Calculated properties

Task: estimate the r2SCAN result for the (0 1 0) surface of Au<sub>3</sub>Ag<sub>2</sub>CuIn<sub>2</sub> [Cm] (4.5 Å thick film).
Answer: work function φ 4.69 eV